DFT results

crystal & space group & system & functional & remark & result \\
\hline
the gas-phase dissociative electron attachment e⁻ + WO(NH2)2 → W(NH2)2⁻ + O & - & - & CCSD(T)//ωB97X-D3(BJ) & not checked against measurements; some of this molecule's thresholds have a large triples correction & thermochemical threshold energy at 0 K 7.25 eV \\
aqueous wet-etch step in which HF breaks the Ge-H bond of GeH(GeH3)F-H (a cluster model for germanium) & - & 3 additional explicit H₂O, etchant at 1 mol L⁻¹, associative reaction path & ωB97M-V/C-PCM//B3LYP-D4 & this method missed its lab check; the change with temperature is unreliable; ωB97M-V's barriers for Ge and SiGe are far above those from measured etch rates & log10 of the Eyring rate per bond in s⁻¹ (80 °C, 1 mol/L of etchant) -8.4 \\
gaseous Sn(O)Me2 & - & name: dimethyloxotin & PBE0-D3(BJ)//ωB97X-D3(BJ) & not checked against measurements & vertical ionization energy 8.39 eV; adiabatic electron affinity 1.25 eV; anion vertical detachment energy 2.01 eV \\
wurtzite Al0.83Sc0.17N alloyed with La at 2.08% of the cation sites & - & zero stress, single Al39Sc8LaN48 SQS, lowest-energy unconstrained switching path found, 48 f.u. reversed & PBEsol & not checked against measurements & switching barrier 71.3 meV per formula unit \\
isolated neutral Nb–Bi atom pair & - & lowest-energy electronic solution found, head-on encounter, energy as ECM & scalar-relativistic MP2 & not checked against measurements; lacks spin-orbit coupling, which matters here; less sure, as one determinant describes the pair poorly & distance of closest approach (at 30 eV) 1.572 Å \\
low-density non-crystalline InGaZnO4 (mass density 5.24 g/cm³) & - & Zn atom (bonded to 3 O and 1 H; to 4 O without the defect; 1.75 Å from the defect) at interstitial H (charge -1; as H on metal; nearest metals Zn at 1.7 Å, Zn at 1.8 Å, Zn at 2.9 Å, In at 3.0 Å and Ga at 3.6 Å) & r2SCAN & such values missed their lab check; a learned potential made the glass; usually not the lowest form at this charge; includes a lasting rearrangement of the glass & quadrupole coupling C_Q of ⁶⁷Zn 20.9 MHz; field-gradient asymmetry η 0.73 \\
adsorbate-free Si(001)-(2x1) & - & band of the Si-H stretch of SiH bonded to three Si (one mode per cell) at the reacting site after the step AsH3(g) → AsH2* + H* (at the two atoms of one dimer (bare Si and bare Si)), A_cell = 2.4 nm² & rev-vdW-DF2 & not checked against measurements; the product may have lower forms & infrared intensity (per cell, field normal to the surface) 12 km/mol \\
one In atom on free-standing graphene with a six-atom hole (one ring) whose 6 rim atoms each carry one F & - & - & r²SCAN+rVV10 & not checked against measurements; may not be converged; a trap on the path costs more to leave & barrier to pass through the sheet from where it lands 0.56 eV \\
Al-Mo compound Al5Mo & R-3c, no. 167 & J ⟂ [-12-10] within the (10-11) surface plane, single crystal, Fuchs-Sondheimer-type diffuse surfaces with p = 0 & r²SCAN + a Boltzmann size-effect model & not checked against measurements; its bulk resistivity comes from a calculation that missed its lab check & square-wire resistivity at 295 K (5 nm wide) 62.4 μΩ cm; square-wire resistivity at 295 K (10 nm wide) 40.9 μΩ cm; square-wire resistivity at 295 K (20 nm wide) 29.7 μΩ cm \\
4H-silicon carbide & - & Ba replacing Si, 4H phase, silicon k position, q = -2, 1×10²⁶ defects/m³, orientation-averaged, no scattering by free electrons or holes & r²SCAN + T-matrix and Boltzmann transport & this method missed its lab check on dopants that give free carriers; the defect's scattering is probably a little low & lattice thermal conductivity at 300 K (free paths limited by boundaries to 20 nm) 23.4 W/(m K); lattice thermal conductivity at 300 K (free paths limited by boundaries to 100 nm) 47.1 W/(m K); lattice thermal conductivity at 300 K (free paths limited by boundaries to 1000 nm) 71.2 W/(m K) \\
cubic strontium titanate & Pm-3m, no. 221 & Ru replacing Sr & HSE06 & less sure for a partly filled d or f shell; the host's gap is unsure & transition level above valence band (+4/+2) 0.83 eV; transition level below conduction band (+4/+2) 2.50 eV; transition level above valence band (+2/+1) 1.78 eV; transition level below conduction band (+2/+1) 1.55 eV; transition level above valence band (+1/0) 2.37 eV; transition level below conduction band (+1/0) 0.96 eV \\
HfO2(-111) (monoclinic, chlorinated surface, 9.2 Cl/nm²) & - & reaction Hf* + 4 Cl* + Htfac(g) → Hf vacancy + HfCl3(tfac)(g) + HCl(g) (tfac = trifluoroacetylacetonate) at a top Hf atom (originally bonded to 4 O and 3 Cl), A = 1.31 nm² per surface cell & ωB97M-V//r²SCAN+rVV10 & r2SCAN+rVV10 missed its lab check on which materials etch; includes the strain of a crowded layer; may include a rearrangement of the surface & overall reaction energy per atom removed 1.38 eV \\
SiH3SiH2 adsorbed on Ir(111) precovered with 13.6 F per nm² & - & 1.03 nm² cell & r²SCAN+rVV10//rev-vdW-DF2 & the same calculation in rev-vdW-DF2 missed its lab check on clean surfaces & formation energy (against SiH4(g) and H2(g)) -2.52 eV \\
single N-for-Mo substitution 2.4 Å deep in the Si-terminated (10-11) slab of hexagonal MoSi2 & - & N moves off-site on relaxation & rev-vdW-DF2 & this method missed its lab check on pure metals; metastable, as the impurity lies lower away from the site & substitution energy (N taken from gaseous NH3 minus 3/2 H2, Mo returned to solid Mo) 3.10 eV; segregation energy (from the like site 4.6 Å deep, negative if this site is favored) -1.15 eV \\
Pt2Si & I4/mmm & - & rev-vdW-DF2 & not checked against measurements & harmonic free energy of formation at 200 °C -0.666 eV/atom; harmonic free energy of formation at 300 °C -0.665 eV/atom; harmonic free energy of formation at 400 °C -0.665 eV/atom \\
the gas-phase reaction SiH3(nBu) → SiH2 + butane & - & - & transition-state theory on ωB97M-V//PBE0-D3(BJ) & not checked against measurements & log10 of the high-pressure rate constant in s⁻¹ (200 °C) -18.9; log10 of the high-pressure rate constant in s⁻¹ (300 °C) -13.2; log10 of the high-pressure rate constant in s⁻¹ (400 °C) -9.2 \\